InAl2GaO6 in R3 | SCAN | electron band mass: 0.31 mₑ
LaB12 in Fm-3m, (001)-oriented surface, 3.8 Å film | PBE | work function φ: 4.90 eV